{"formula": "TiZrHfN3", "sg": "#156", "case": "under biaxial strain of +3% in the (0001) plane, other dimensions fixed", "xc": "revPBE", "remark": "doubtful: the k-mesh, or the interpolation on it, may be too coarse", "density of states within about 0.2 eV of the Fermi level [states/eV per atom]": 0.373}